Calculated properties

O vacancy decorated with NH near the interface of amorphous HfO2 on amorphous In2O3, at a depth of 1.0 Å in amorphous HfO2 from interface 1; TASK (remark: one site in one model; a metastable level in HSE06; the passivant doesn't stay bonded at the defect; the defect moves or rebonds away from this site; a nearby site is lower; a lower state of another sort isn't counted; includes a wider rearrangement of the stack; its depth differs with its charge; the same calculation in HSE06 missed its lab check); transition level above valence band of amorphous In2O3 (+5/+4): 1.34 eV; transition level above valence band of amorphous In2O3 (+4/+3): 1.22 eV